compound & case & theory & remark & effective coordination number of Y & maximum yttrium offset with respect to its site in the ideal structure [Å] & average length of the bonds to tungsten [Å] & length of the shortest bond to any tungsten atom [Å] & effective coordination number of W & maximum tungsten offset with respect to its site in the ideal structure [Å] \\
\hline
rutile TiO$_2$ supercell (16 formula units) with 2 Y and 1 W substituting for Ti atoms & minimum-energy configuration among those examined, symmetry P1, at zero applied stress & r2SCAN+rVV10 & not checked against measurements; the rutile cell can't hold a distortion that may lower it & 6 & 0.29 & 1.909 & 1.862 & 5.9 & 0.08 \\